First-principles data

As measured, unstrained TiO2 (anatase, I41/amd) has an electron mass of 1 m_e (single crystal). According to LDA, cubic TiO2 (Fm-3m) (in the unit cell of HfO2) has a mean electron mass of 0.81 m_e.
According to LDA, hexagonal WMoS2Se2 (P-6m2) has a mean electron mass of 0.48 m_e.